CsReCl6, film with its surfaces parallel to the (11-20) planes, thickness: approx. 14 Å, indexing: ordered cell, substitution: Br for outermost Cl; DFT-HSE06; maximum spin magnetic moment on a single atom 1.372 μ_B